Compound; System; Functional; Remark; Depth of the valence band maximum below the higher of the two surface vacuum levels [eV]; Depth of the valence band maximum below the lower of the two surface vacuum levels [eV]; Depth of the conduction band minimum below the higher of the two surface vacuum levels [eV]; Electron affinity of the surface with the lower vacuum level [eV]; Computed band gap (counting any surface states) [eV]
slab model of the monoclinic Hf₀.₅Zr₀.₅O₂ (110) surface (P21/c, free-standing, 8 cation layers); hafnium and zirconium occupying alternate planes, 1 HCl added to each face of the 38 Å² cell; r2SCAN+rVV10; "not checked against measurements; sensitive to the arrangement of H; the k-mesh can miss a band edge"; 8.02; 7.90; 3.78; 3.65; 4.25